compound & symmetry & system & theory & lowest ω$_{opt}$(Γ) (< 0 if imaginary) [cm^-1] \\
\hline
ordered CdSe$_{0.5}$Te$_{0.5}$ & R3m, no. 160 & +2% biaxial strain in the (0001) plane, other dimensions held & DFT (PBE) & 33.36 \\
ordered Sn$_{0.5}$Ge$_{0.5}$S & R$\bar{3}$m, no. 166 & - & MACE-MPA-0 (machine-learned potential) & -56.00 \\
Ti5SnN6 & C2/m & - & PET-MAD-S 1.6 (machine-learned potential) & 143.3 \\
B$_{2}$PN & - & two-dimensional (2D) nanosheet, -1.5% biaxial strain in its plane & GFN1-xTB (tight binding) & -198.3 \\